DFT-r2SCAN run on HfZrAl (P63/mmc) finished: calculated band gap = 0.00 eV
DFT-PBEsol run on Co4ZnAl3 (P4/mmm) finished: calculated band gap = 0.00 eV
HSE06+D3(BJ) run on Ga5Al3Se5S3 (P3m1), at 4.5 GPa finished: calculated band gap = 1.30 eV
HISS+SOC run on Rb2TiWN4 (I-4), +2% equibiaxial strain in (001) finished: calculated band gap = 3.16 eV